DFT results

La2TeH4 [R-3m], P substituting for Te, 25% P; ωB97X; net spin moment of the cell: 1 μB; largest spin moment on one atom: 0.359 μB
CuAu-type copper indium disulfide, substitutional Pd on the In site (PdIn), 1 in 8; PBEsol (remark: doubtful: the moment doesn't fit the electron count, so bands are partly filled on this k-mesh); net spin moment of the cell: 0.697 μB; largest spin moment on one atom: 0.213 μB
UWB4 [Cmmm, orthorhombic], neutral W vacancy defect (VW), 24-atom cell; HISS (remark: doubtful); net spin moment of the cell: 6.905 μB
Al4NP3 [R3m, rhombohedral], substitutional Si on the P site (SiP) (site 3 of 3), 1 in 12; PBEsol (remark: doubtful: the moment doesn't fit the electron count, so bands are partly filled on this k-mesh); net spin moment of the cell: 0.630 μB; largest spin moment on one atom: 0.158 μB
Ca4PAsBr2 [P2/m, monoclinic], neutral Ca vacancy defect (VCa) (next to 1 As, 3 Br and 2 P), 32-atom cell; PBEsol; net spin moment of the cell: 1.955 μB; largest spin moment on one atom: 0.178 μB
CsNaC2 [Pbcm, orthorhombic], substitutional N on the C site (NC) (5-fold site), 1 in 16; r2SCAN+D3(BJ) (remark: doubtful: the moment doesn't fit the electron count, so bands are partly filled on this k-mesh); net spin moment of the cell: 0.778 μB; largest spin moment on one atom: 0.064 μB
orthorhombic magnesium germanium nitride [Pna21, orthorhombic], substitutional Co on the Ge site (CoGe), 12.5% Co; r²SCAN; net spin moment of the cell: 5 μB; largest spin moment on one atom: 2.931 μB
post-perovskite magnesium metagermanate, substitutional Ti on the Mg site (TiMg), 1 in 6; r²SCAN (remark: doubtful: the moment doesn't fit the electron count, so bands are partly filled on this k-mesh); net spin moment of the cell: 1.72 μB; largest spin moment on one atom: 1.236 μB
barium orthothiosilicate [P21/m, monoclinic], neutral Ba vacancy defect (VBa) (11-fold site), 28-atom cell; r2SCANh; net spin moment of the cell: 2 μB; largest spin moment on one atom: 0.283 μB
In7N2PAs4 [Imm2, orthorhombic], neutral interstitial P (P_i), 28-atom cell; AM05 (remark: doubtful: the moment doesn't fit the electron count, so bands are partly filled on this k-mesh); net spin moment of the cell: 0.876 μB; largest spin moment on one atom: 0.438 μB
lithium hexatitanate [C2/m, monoclinic], substitutional N on the O site (NO) (site 2 of 7), 7.69% N; rSCAN; net spin moment of the cell: 1 μB; largest spin moment on one atom: 0.288 μB
PbP2O6 [P21/c, monoclinic], neutral interstitial H (H_i), 72-atom cell; vdW-DF; net spin moment of the cell: 1 μB; largest spin moment on one atom: 0.571 μB
Ba3Sc2WO9 [P-3m1], neutral O vacancy (next to 1 W), 30-atom cell; WC; net spin moment of the cell: 0.064 μB; largest spin moment on one atom: 0.033 μB
GaAlTeS [P3m1, trigonal], substitutional Sb on the Te site (SbTe), 1 in 9; r2SCAN+D3(BJ) (remark: doubtful: the moment doesn't fit the electron count, so bands are partly filled on this k-mesh); net spin moment of the cell: 0.556 μB; largest spin moment on one atom: 0.089 μB
zircon-type ytterbium vanadate, substitutional Hf on the Yb site (Hf_Yb), 1 in 6; HSE06 (remark: doubtful: a missing or small moment may come from starting with too little spin, or none; 4f moments left out); net spin moment of the cell: 0.029 μB; largest spin moment on one atom: 0.015 μB
zeta-niobia, substitutional Er on the Nb site (ErNb), 1 in 8; PBEsol; net spin moment of the cell: 5 μB; largest spin moment on one atom: 3.102 μB